Calculated properties

Q: What does optB88-vdW//r²SCAN+rVV10 give for the reaction N-H* + HfCp(NMe2)3 → N-Hf(C5H5)(NMe2)2* + HNMe2 (HfCp(NMe2)3 = (cyclopentadienyl)tris(dimethylamido)hafnium) at a full inhibitor layer of hexafluoroacetylacetone (enol) (bound by Hhfac + NH2* → C5HO2F6* + NH3; 1.7 per nm²) on amorphous Si3N4 with surface densities of 4.3 NH2 and 4.3 NH per nm² (1.16 nm² cell) (remark: not checked against measurements; an unconfirmed saddle; its edge-sharing tetrahedra may be unusually reactive; one patch of a glass that a learned potential made; the slab has a lower form)?
A: The E_TS relative to the separated reactants is 1.02 eV, the reaction barrier from the adsorbed state is 1.95 eV and the ΔE‡ shift of the TS level by the inhibitor (inhibited − uninhibited, best site on each) is 1.64 eV.

Q: What does ωB97M-V//r²SCAN+rVV10 give for the reaction O-H* + MoO2Cl2 → O-MoO2Cl* + HCl at a full inhibitor layer of acetylacetone (enol) (bound by Hacac + OH* → C5H7O2* + H2O; 0.7 per nm²) on methylated a-SiO2 slab modeling SiOCH, bearing 2.8 Si-CH3 groups and 1.4 OH groups per nm² (1.45 nm² cell) (remark: not checked against measurements; one patch of a glass that a learned potential made; the slab may have a lower form)?
A: The E_TS relative to the separated reactants is 1.36 eV, the reaction barrier from the adsorbed state is 1.87 eV, the reaction energy before product desorption, relative to the separated reactants is 0.27 eV and the energy of the separated products relative to the separated reactants is 0.68 eV.

Task: estimate the optB88-vdW//r²SCAN+rVV10 result for the reaction HfCpCl3 → C5H4Cl3Hf* + H* (by C-H scission; HfCpCl3 = trichloro(cyclopentadienyl)hafnium) at a full inhibitor layer of acetic acid (bound by AcOH → C2H3O2* + ½ H2; 7.6 per nm²) on clean (0001) surface of ruthenium (1.57 nm² cell) (remark: not checked against measurements; a surface atom is drawn up, over an unknown barrier; from a constrained structure, not a true saddle; the inhibitors move aside, over an unknown barrier).
Answer: E_TS relative to the separated reactants 5.71 eV, reaction barrier from the adsorbed state 6.26 eV and ΔE‡ shift of the TS level by the inhibitor (inhibited − uninhibited, best site on each) 7.43 eV

Q: What does r²SCAN on r²SCAN+rVV10 geometries give for the reaction Si-H + HCl → Si-Cl + H2 of one molecule with one Si-H bond in amorphous SiCN:H with a hydrogen content of 39 at.% (simulation cell Si36N22C28H54) (at one 1.5 Å bond picked for a low transition state, with the attacked Si bonded to 1 H, 2 N and 1 C, and the leaving H to 1 Si) (remark: barely checked against measurements; the glass is a bond-switching model; probably about 0.2 eV too low, to judge by coupled cluster on molecules)?
A: The E(TS) − E(free molecule) − E(empty glass) is 0.89 eV and the reaction barrier measured from the molecule's most stable state beside the bond is 0.28 eV.